Calculated properties

film of HfSe$_{2}$(0001) on ScAlN$_{2}$(110) [wurtzite (10-10)] / r2SCAN+rVV10 with HSE06 band edges / valence offset (film less substrate): -0.17 eV / conduction offset (film less substrate): -3.38 eV
Cd in place of Ga or In at the interface of In0.5Ga0.5As on InP(001), 1.43×10¹⁴ per cm² / r2SCAN / energy relative to the main interface site (in place of In, in the interior of InP): 0.22 eV / energy relative to the main interface site (in place of In, in the seventh atomic layer of InP): 0.21 eV / energy relative to the main interface site (in place of In, in the third atomic layer of InP): 0.12 eV / energy relative to the main interface site (in place of In, in the first atomic layer of InP): 0.03 eV / energy relative to the main interface site (in place of In, in the second atomic layer of In0.5Ga0.5As): 0.05 eV / energy relative to the main interface site (in place of Ga, in the second atomic layer of In0.5Ga0.5As): 0.00 eV
MgCN$_{2}$(01$\bar{1}$2) on top of Sm$_{2}$O$_{2}$Se(01$\bar{1}$1) / r2SCAN+rVV10 / work of separation: 0.60 J/m² / shortest distance across: 2.02 Å / interface dipole: -0.35 eV
Pm-3m ScAl3(100) on Fm-3m PbTe(100) / r2SCAN+rVV10 (remark: this method failed a lab check: work of separation) / work of separation: 1.12 J/m²
1L-HfS$_{2}$/1L-GeBi$_{2}$Te$_{4}$ / r2SCAN+rVV10 with HSE06 band edges (remark: this method failed a lab check: barrier for holes) / hole barrier from the lower sheet into the upper: 1.416 eV
4H-SiC with an amorphous Hf$_{0.8}$Ti$_{0.2}$O$_{1.22}$N$_{0.52}$ overlayer / dielectric-dependent PBE0 (remark: a learned potential made the glass) / calculated insulator gap: 3.993 eV
SnS2 on Mo0.25W0.75Te2 / r2SCAN+rVV10 with HSE06 band edges (remark: unreliable, as it has next to no gap; this method failed a lab check: barrier for holes) / hole barrier from the lower sheet into the upper: 2.456 eV
InSe on SiH / r2SCAN+rVV10 / binding energy: 7.87 meV/Å² / spacing: 2.717 Å / interface dipole: 0.022 eV